At the HSE06 level, the Ge_Al–Ge_Al pair in corundum (alumina) (charge +1, spin 1/2, about C3 symmetry, nucleus: O with 4 Al at 1.85 to 1.98 Å, 4.14 Å from the atom with the most spin, mean of 3 alike) (remark: this charge is never the stable one) shows a principal ¹⁷O hyperfine value (smallest in size) of -3.63 MHz, a principal ¹⁷O hyperfine value (middle in size) of -3.73 MHz, a principal ¹⁷O hyperfine value (largest in size) of -5.81 MHz and a core-polarization part of the isotropic ¹⁷O hyperfine coupling of 0.42 MHz. At the HSE06 level, the Sc_Hf–Sn_Hf pair in monoclinic hafnium oxide (charge 0, spin 1/2, about C1 symmetry, nucleus: O with 2 Hf at 2.14 to 2.23 Å and 1 Sc at 2.19 Å, with the most spin) shows a principal ¹⁷O hyperfine value (smallest in size) of 77.2 MHz, a principal ¹⁷O hyperfine value (middle in size) of 77.8 MHz, a principal ¹⁷O hyperfine value (largest in size) of -289 MHz and a core-polarization part of the isotropic ¹⁷O hyperfine coupling of 104 MHz. According to HSE06, the Ru_Zr defect in monoclinic zirconia (charge -3, spin 1/2, about C1 symmetry, nucleus: O with 1 Ru at 1.98 Å and 2 Zr at 1.98 to 2.08 Å, 1.98 Å from the atom with the most spin) (remark: this charge is never the stable one) has a principal ¹⁷O hyperfine value (smallest in size) of 6.79 MHz, a principal ¹⁷O hyperfine value (middle in size) of 8.42 MHz, a principal ¹⁷O hyperfine value (largest in size) of -20.1 MHz and a core-polarization part of the isotropic ¹⁷O hyperfine coupling of 6.20 MHz.